According to r2SCAN, the (10-10) surface of Cs2SrMnBr6 [#164] (film 20.0 angstroms in thickness) has a maximum spin magnetic moment on a single atom of 4.620 Bohr magnetons.

At the PBEsol level, Ca-site In in CaV2O5 [#59] (substitution level 1/4) shows a lattice parameter along the a axis of 3.599 Å, a b lattice parameter of 11.25 Å, a length of lattice vector c of 4.904 Å, a doped-site bond distance d_avg, averaged over the 8 nearest neighbours of 2.639 Å and a change in average atomic volume of 1.470 %.

According to HSE06, a neutral Co vacancy (next to 6 Al and 2 Ga) in Co6GaAl5 [Cmmm] (36-atom cell, from the pure elements) (remark: doubtful: it includes the strain energy of another functional's geometry) has an E_form of 0.78 eV.

At the mBEEF level, Ba2As3P3 [Cm] shows a me* of 0.43 m_0.

According to HSE06, As-site Cu in CdAs2 [#98] (substitution level 1/16) (remark: doubtful: it includes the strain energy of another functional's geometry) has a substitution energy E_sub of 1.67 eV.

At the r²SCAN+D3(BJ) level, BiAs3S6 [#11] shows a lattice parameter along the a axis of 11.28 Å, a b lattice parameter of 3.681 Å and a length of lattice vector c of 11.50 Å.

According to PBEsol, the (100) surface of Y2Sb [I4/mmm] (4.4 Å film) has a vacuum work function of 3.25 eV.

According to PBEsol, the (100) surface of Pb2CdS3 [#71] (film 6.0 angstroms in thickness) has a surface energy γ of 0.72 J/m^2.

At the MACE-MPA-0 (machine-learned potential) level, a neutral S vacancy defect (next to 1 Ag and 3 Ni) in Ni6AgS8 [#148] (30-atom host supercell, chemical potentials taken from the elemental phases) shows an E_form of 0.86 eV.

At the r²SCAN+rVV10 level, the (11-20) surface of ZrAgAl [#194] (film 6.8 angstroms in thickness) shows an electronic density of states near the Fermi level (within about 0.2 eV) of 1.009 states/eV per atom.

At the HSE06 level, YRhGe [#62] shows a calculated band gap of 0.00 eV.

At the HSE06 level, CuInSTe [#9] shows a formation enthalpy of -0.51 eV/atom.

According to PBEsol, BaCaAs2 [#187] has a mean atomic volume of 30.4 Å3/atom.

At the r²SCAN+rVV10 level, Ir5CuAl4 [P4/mmm] shows an electronic density of states near the Fermi level (within about 0.2 eV) of 0.242 states/eV per atom.

At the vdW-DF2 level, IrPt4 [#87] shows a calculated band gap of 0.00 eV.

At the TPSS level, Sb substituting for Sn in a sheet of InSnTe (1 in 8) shows a vacuum work function of 4.08 eV.

At the PBEsol level, Ga-site Ni in MnGaGe [#129] (substitution level 1/8) shows a lattice parameter along the a axis of 3.829 Å, a length of lattice vector c of 5.814 Å, a doped-site bond distance d_avg, averaged over the 9 nearest neighbours of 2.545 Å and a change in average atomic volume of -1.500 %.

At the PBEsol level, the (110) surface of TaPt [#63] (film 5.4 angstroms in thickness) shows a surface energy γ of 2.32 J/m^2.

According to optPBE-vdW, the (0001) surface of Co [P6/mmm] (6.4 Å film) has an electronic density of states near the Fermi level (within about 0.2 eV) of 1.359 states/eV per atom, a spin polarisation in the vicinity of the Fermi level of -77.44 % and a maximum spin magnetic moment on a single atom of 1.718 Bohr magnetons.

According to HSE06, the (100) surface of Nb8Ir [#139] (film 9.7 angstroms in thickness) has a vacuum work function of 3.65 eV.

According to PBEsol, the (110) surface of La2AgCu [#26] (film 7.3 angstroms in thickness) has a surface energy γ of 1.11 J/m^2.

According to OFR2, neutral B at an interstitial site in Pd4Ga3Ge [#146] (32-atom simulation cell) has an electronic density of states near the Fermi level (within about 0.4 eV) of 0.297 states/eV per atom.

According to LDA, the (11-20) surface of CoPdNi3 [R3m] (3.8 Å film) has a total magnetic moment per atom of 0.91 μB/atom.

According to mBEEF, NiCuTe4 [P2/m] has an electronic density of states near the Fermi level (within about 0.4 eV) of 0.538 states/eV per atom.

At the r²SCAN+SOC level, Zn substituting for Au (site 3 of 3) in MgPd2Au5 [Pbam] (1 in 20) shows an electronic density of states near the Fermi level (within about 0.4 eV) of 0.260 states/eV per atom.

According to r2SCAN, the (010) surface of Cu2SnS3 [#44] (film 22.8 angstroms in thickness) has a mean nearest-neighbour distance of 2.296 Å, a film thickness t from the outermost nuclear positions of 21.40 Å and a minimum distance between any two atoms of 2.226 Å.

At the HISS+SOC level, a sheet of In2PbF4 [#139] (N = 4 layers) shows a calculated minimum direct energy gap of 2.407 eV.

According to r2SCAN, Ca3Y [#129] has a lattice parameter along the a axis of 3.878 Å, a length of lattice vector c of 21.45 Å, a density ρ of 2.153 g/cm3, a mean nearest-neighbour distance of 3.751 Å and a minimum distance between any two atoms of 3.487 Å.

According to BEEF-vdW, a neutral Zn vacancy defect (site 1 of 3) in Cd2Zn3SSe4 [#160] (30-atom simulation cell) (remark: doubtful) has a total magnetization of the cell of 0.468 Bohr magnetons and a maximum spin magnetic moment on a single atom of 0.073 Bohr magnetons.

According to PET-OMat-S (machine-learned potential), Hf2MoPd [P4/mmm] has a G_VRH of 50.95 GPa, a Hill Young's modulus EH of 137.3 GPa, a second-order elastic constant C11 of 221.5 GPa, a second-order elastic constant C12 of 131.3 GPa, a second-order elastic constant C13 of 103.8 GPa and a second-order elastic constant C33 of 228.8 GPa.

According to r2SCAN, a neutral N vacancy (next to 1 B) in Ga2BN3 [Imm2] (30-atom cell) (remark: doubtful: the result may have an error that comes from the set-up or the analysis) has an average nearest-neighbor outward relaxation at the defect site of 0.421 Å.

According to SevenNet-l3i5+D3(BJ) (machine-learned potential), CsLiTeBr4Cl2 [C2] has a transverse acoustic velocity vT in polycrystalline form of 1.080 km s⁻¹ and an elastic-constant Debye temperature TD of 110.3 K.